Computed values

SrTiN2 (space group P4/nmm), vacancy: N1 by r²SCAN, with the LDA for the positron, unrelaxed -> positron lifetime with N1 missing 167 ps